DFT results

When triclinic Li3TlNb8O22 [#1] (gap: own, wavelength: 589, thickness: 500) is calculated with r2SCAN with independent particles and r2SCANh's gap, at 589 nm, the real part of the refractive index at 589 nm (provided the direct gap exceeds the photon energy) is 2.39 and the double refraction at 589 nm (if that is longer than the direct-gap wavelength) is 0.105.
We ran r2SCAN with independent particles and HSE06's gap, at 589 nm on Zn2GaO2N [P63mc] (gap: HSE06, wavelength: 589, thickness: 500) and found that its real part of the refractive index at 589 nm (provided the direct gap exceeds the photon energy) is 2.16 and its double refraction at 589 nm (if that is longer than the direct-gap wavelength) is 0.006.
When triclinic TiGe16Si15S48 [#1] (gap: HSE06, wavelength: 589, thickness: 500) is calculated with r2SCAN+D4 with independent particles and HSE06's gap, at 589 nm, the real part of the refractive index at 589 nm (provided the direct gap exceeds the photon energy) is 2.63 and the double refraction at 589 nm (if that is longer than the direct-gap wavelength) is 0.206.
We ran r2SCAN with independent particles and HSE06's gap, at 589 nm on triclinic calcium pyrovanadate [#2] (gap: HSE06, wavelength: 589, thickness: 500) and found that its real part of the refractive index at 589 nm (provided the direct gap exceeds the photon energy) is 2.05 and its double refraction at 589 nm (if that is longer than the direct-gap wavelength) is 0.099.
We ran r2SCAN with independent particles and HSE06's gap, at 589 nm on pyrochlore Y2Ti2O7 [Fd-3m] (gap: HSE06, wavelength: 589, thickness: 500) and found that its real part of the refractive index at 589 nm (provided the direct gap exceeds the photon energy) is 2.25 and its double refraction at 589 nm (if that is longer than the direct-gap wavelength) is 0.000.
When orthorhombic Mg3SeS2 [#36] (gap: HSE06, wavelength: 589, thickness: 500) is calculated with r2SCAN with independent particles and HSE06's gap, at 589 nm, the real part of the refractive index at 589 nm (provided the direct gap exceeds the photon energy) is 2.07 and the double refraction at 589 nm (if that is longer than the direct-gap wavelength) is 0.021.
When rhombohedral LiTlTi4(PO4)6 [#148] (gap: HSE06, wavelength: 589, thickness: 500) is calculated with r2SCAN with independent particles and HSE06's gap, at 589 nm, the real part of the refractive index at 589 nm (provided the direct gap exceeds the photon energy) is 1.94 and the double refraction at 589 nm (if that is longer than the direct-gap wavelength) is 0.044.
When monoclinic Rb3CuO2 [#14] (gap: HSE06, wavelength: 589, thickness: 500) is calculated with r2SCAN with independent particles and HSE06's gap, at 589 nm, the real part of the refractive index at 589 nm (provided the direct gap exceeds the photon energy) is 1.82 and the double refraction at 589 nm (if that is longer than the direct-gap wavelength) is 0.024.